DFT results

We ran r2SCAN+rVV10 on the removal of one surface atom as GaBr3(g) on rearranged OH-terminated amorphous InGaZnO4 with 6.9 OH/nm² replaced by Br (1.16 nm² slab cell) (remark: not checked against measurements; a rebuilt layer, which a real surface needn't reach; an upper bound; one patch of a glass that a learned potential made) and found that its ΔE_removal at the most favorable site found, with any ligands drawn from the surface is 3.86 eV. We ran r2SCAN with a full core hole on an O atom (neighbours Ga at 1.77 Å (which has 4 O), Ga at 1.94 Å (3 O), Ga at 1.95 Å (6 O); 3.23 Å from the defect) at an O vacancy (charge 0; the missing O was bonded to 3 Ga; nearest metals Ga at 1.7 Å, Ga at 1.9 Å, Ga at 3.1 Å, Ga at 3.2 Å and Ga at 3.7 Å) in amorphous Ga2O3 (remark: such values missed their lab check; a learned potential made the glass; includes a lasting rearrangement of the glass) and found that its change in oxygen K-edge X-ray absorption onset energy from that of the same atom without the defect is -0.51 eV and its shift in the center of gravity of the O K-edge absorption relative to the same atom without the defect is 0.09 eV. When the N vacancy in gallium nitride (charge +1, defect conc. 1E20 cm-3, w/o free-carrier scattering) is calculated with PBEsol (partly with r2SCAN force constants) + T-matrix and Boltzmann transport (remark: the same calculation in r2SCAN missed its lab check on dopants that give free carriers; the defect's scattering is probably a little low; a lower structure may have been missed; this charge state may not be the stable one), the in-plane (⊥ c) lattice thermal conductivity at 300 K is 91.4 W/m-K and the κ_ph(300 K) along c is 86.7 W/m-K. We ran transition-state theory on r2SCAN+rVV10 on the etch step (*O)2SiF2 + H2O(g) → (*O)SiF2(OH) + *OH (H2O breaking the Si-O back bond) on hydroxylated low-quartz SiO2(0001) with 9.7 geminal Si-OH per nm² (1.44 nm² slab cell) (remark: this method missed its lab check on barriers) and found that its log10 of the rate per vacant site in s⁻¹ for barrier crossing from the gas phase, 1 Torr and 250 °C is -4.4, its log10 of the rate per vacant site in s⁻¹ for barrier crossing from the gas phase, 1 Torr and 600 °C is -1.9, its log10 of the unimolecular rate constant in s⁻¹ at 25 °C, adsorbed state to transition state is -10.2, its log10 of the unimolecular rate constant in s⁻¹ at 250 °C, adsorbed state to transition state is -0.9 and its log10 of the unimolecular rate constant in s⁻¹ at 600 °C, adsorbed state to transition state is 4.0. When the reaction [C5H9O2]* + MoCl5 → Cl* + [C5H9O2]MoCl4 at a full inhibitor layer of pivalic acid (bound by tBuCOOH + NH2* → C5H9O2* + NH3; 3.4 per nm²), less one molecule per cell, on a-Si3N4 with an areal density of 4.3 per nm² for NH2 and 4.3 per nm² for NH (in-plane cell area 1.16 nm²) is calculated with r2SCAN+rVV10 (remark: one patch of a glass that a learned potential made; the slab has a lower form), the transition-state Mo–O distance (reacting atoms) is 2.50 Å, the transition-state Cl–Si distance (reacting atoms) is 2.53 Å, the transition-state Mo–Cl distance (reacting atoms) is 2.45 Å and the transition-state O–Si distance (reacting atoms) is 2.11 Å. When the reaction HfCl4 → HfCl3* + Cl* at a full inhibitor layer of butyl(dimethylamino)dimethylsilane (bound by SiMe2(nBu)(NMe2) → SiC8H20N* + ½ H2; 2.0 per nm²), less one molecule per cell, on bare W(110) (1.48 nm² cell, gas at 10 Pa) is calculated with transition-state theory on r2SCAN+rVV10 (remark: not checked against measurements; from a constrained structure, not a true saddle; the rate leaves out the wait in a deeper state, so may be far too fast; the top may be a constrained point on the way into the layer; with estimated vibrations), the lg(r_net / s⁻¹) per site, competing pathways excluded, T = 150 °C is 4.0, the lg(r_net / s⁻¹) per site, competing pathways excluded, T = 250 °C is 3.4 and the lg(r_net / s⁻¹) per site, competing pathways excluded, T = 350 °C is 2.9. When the reaction HfCl2* + F* + SiCl4(g) → HfCl3* + SiFCl3(g) at a top Hf atom (originally bonded to 6 F) on amorphous HfF4 (1.39 nm² slab cell) is calculated with RPBE//r2SCAN+rVV10 (remark: not checked against measurements; a state may be metastable; one site of one small amorphous model), the reaction energy of the ligand's uptake is 0.07 eV. We ran HSE06 (partly with r2SCAN force constants) + T-matrix on a Ca dopant on a Si site in 4H-silicon carbide (4H polytype, quasi-cubic Si site, q = +1, spin moment 3 μ_B) (remark: not checked against measurements; the defect's scattering is probably a little low; a weak resonance can come from the cell's size; leaves out scattering by the defect's spin or reorientation; from a small supercell, whose images affect the defect strongly) and found that its resonance frequency for phonon scattering is 3.9 THz. When wurtzite-structure AlN with 16.7% of its cation sites occupied by Sc ((0001) monodomain film, in-plane biaxial strain +3%, a single quasi-random Al40Sc8N48 configuration) is calculated with r2SCAN+rVV10, the clamped-ion piezoelectric coefficient e33 is -0.29 C/m2, the ion-relaxation contribution to e33 is 3.16 C/m2 and the clamped-ion elastic stiffness C33 is 366 GPa. We ran r²SCAN on Mn at the Al site of the metastable Σ5 (310)[001] symmetric tilt boundary in θ-phase CuAl2 (one solute per 0.91 nm² of boundary area) (remark: not checked against measurements) and found that its effect of solute on work of separation, per solute atom, Rice-Wang (positive = cohesion-enhancing, negative = embrittling), without solute rearrangement to other surface sites is 0.39 eV, its W_sep(segregated) − W_sep(clean), as-cleaved solute position is 0.07 J/m^2 and its segregation energy at the free surface without solute redistribution after cleavage, zero at a substitutional site in bulk CuAl2 (negative = segregates) is 0.00 eV. When rock-salt GaN co-doped with 4.17 at.% Mg and 4.17 at.% Si (cation basis) (zero external stress, random alloy modelled by one Ga44Mg2Si2N48 SQS) is calculated with r²SCAN (remark: not checked against measurements), the a-axis lattice parameter is 4.211 Å. We ran r2SCAN+rVV10 on hydroxylated monoclinic HfO2(001), with 7.6 bridging OH per nm², after adsorbing 3.8 HCl per nm² (1.05 nm² cell) and found that its number of broken back bonds per cell is 0.0. When the gas-phase ion-pair formation e⁻ + ZrH2F → ZrH2⁺ + F⁻ + e⁻ is calculated with CCSD(T)//ωB97X-D3(BJ) (remark: not checked against measurements), the thermodynamic threshold energy at 0 K is 10.63 eV. When the decomposition of surface-bound CH3C(O)O to surface-bound CH2C(O)O and hydrogen adatom on Mo(111) is calculated with harmonic transition-state theory on optB88-vdW//rev-vdW-DF2 (remark: the same calculation in rev-vdW-DF2 missed its lab check on barriers), the lg(k_fwd/s⁻¹) at 200 °C is 3.9, the lg(k_fwd/s⁻¹) at 300 °C is 5.3, the lg(k_fwd/s⁻¹) at 400 °C is 6.3 and the log10 of the reverse rate constant in s⁻¹ at 300 °C, per site at unit coverages is 2.4. We ran DD-PBE0 on HSE06 geometries on a vacancy in silicon (charge -1, spin 1/2, about C2v symmetry, nucleus: Si with 4 Si at 2.36 to 2.40 Å, 2.4 Å from the atom with the most spin, mean of 2 alike) (remark: not the lowest state that a search found; the ground state is unsure) and found that its atomic spin population (Voronoi partitioning) is 0.054 electrons. When HfI4 adsorbed on hydroxylated α-Al2O3(0001), with 15.3 bridging OH per nm² (coverage 0.73 per nm², intact) is calculated with r2SCAN+rVV10 (remark: not checked against measurements), the adsorption energy E_ads (negative = exothermic) is -2.79 eV. We ran PBEsol on r2SCAN+rVV10 geometries on a complex of one gallium vacancy and one oxygen atom substituting for nitrogen at the (21-30)-oriented 180° domain wall of wurtzite GaN (IDB* inversion domain boundary, kinks every 2½ unit cells, wall step by motion of these kinks, defect charge -2, positions (0.333, 0.667, 0) and (-0.333, 0.333, 0) in units of the nonpolar parent's lattice vectors, 1 defect per 87 Å² of wall) (remark: not checked against measurements; uncorrected for its images' field, which can attract the wall) and found that its overall activation energy for the domain wall to cross the defect, easier direction is 1.716 eV and its overall migration barrier of the domain wall past the defect in the harder direction is 1.836 eV. When *CH2NCH → *CHNCH + *H on the Al/Ir-terminated IrAl(110) facet is calculated with RPBE//rev-vdW-DF2, the barrier height from the adsorbed reactant to the transition state is 0.54 eV. When a Zn atom (in C2H5Zn; bonded to C, and to 3 Ru of the surface) of the adsorbed product of the step ZnEt2 → ZnEt* + Et* on (0001) face of ruthenium with 25% of its hcp hollows filled by oxygen in a 2×2 superstructure (surface coverage 0.99 nm⁻²) is calculated with PBEsol ΔSCF on r2SCAN+rVV10 geometries (remark: its lab check passed, but had no case like this; its calibration, in a metal, may not carry over; the product may have lower forms), the Zn 2p3/2 core-level binding energy relative to E_F (calibrated against one experimental peak) is 1021.06 eV. When the dissociation of adsorbed Mo(NH3)Cl4 into adsorbed Mo(NH3)Cl3 and Cl on Mo/N-terminated β-Mo2N(001) is calculated with rev-vdW-DF2, the molybdenum-chlorine distance in the activated complex (bond being broken) is 2.93 Å, the ν_imag of the transition state (magnitude, slab frozen) is 108 cm^-1, the q_Bader(ads) at the TS is -1.27 e and the ZPE correction to the forward barrier is -0.02 eV. When the reaction Ni* + 2 Cl* + pyridine(g) → NiCl2(py)(g) (py = pyridine) at the added Ni atom (originally bonded to 4 Cl) on NiCl2(10-14) surface with one added formula unit of NiCl2 (1.44 nm² slab cell) is calculated with HSE06-D3(BJ)//r2SCAN+rVV10 (remark: not checked against measurements), the overall reaction energy, normalized per atom removed is 0.03 eV. We ran DD-PBE0 on the O-site N dopant in amorphous InGaZnO (In/Ga/Zn = 2/3/1) (O site with initial bond lengths O–Ga 1.88 and 2.02 Å, O–Zn 2.12 Å, O–In 2.22 Å, Fermi level at the CBM, chemical potentials from ½N2 and ½O2) (remark: a learned potential made the glass; not checked against measurements, and a related check on crystals missed; a single hole may be bound too weakly; one site in one model) and found that its defect formation energy E^f[X^q] for q = 0 is 4.83 eV. We ran PBE0-D3(BJ) on gaseous SnMe3(SMe) and found that its interatomic distance between the central tin atom and the carbon atom of the ligand is 2.145 Å, its interatomic distance between the central tin atom and the sulfur atom of the ligand is 2.415 Å, its central Sn atomic charge from intrinsic atomic orbitals is 1.13 e and its q_Bader(Sn), central atom is 1.61 e. We ran r2SCAN-D4/SMD//B3LYP-D4 on the aqueous-phase HF attack that cleaves the Y–O bond of the Y-silicate model cluster Y(OH)2(H2O)-OSi(OH)3 (pathway other than the lowest located, new ligand first coordinates at the metal center, 3 additional waters treated explicitly, 1 molar etchant) (remark: this method missed its lab check; the metal has fewer neighbors than in many solids, so may react far more easily than its film; the metal may hold too few waters; ωB97M-V's barriers on metals are below measured ones; forms with a further bridge, which can be much lower, were left out) and found that its activation free energy at 25 °C (largest rise from the reactants or any earlier minimum) is 45.7 kJ/mol.